First-principles data

We ran DFT-r2SCAN on N₃WY (Cmcm) (at 600 K) and found that its lattice thermal conductivity is 7.4 W/(m K), its isotopically pure lattice thermal conductivity is 7.4 W/(m K), its lattice thermal conductivity in 100 nm grains is 5.3 W/(m K), its lattice thermal diffusivity is 2.7 mm²/s, its isochoric heat capacity is 2.76 MJ/(m³ K) and its heat capacity weighted anharmonic linewidth percent of frequency is 2.8.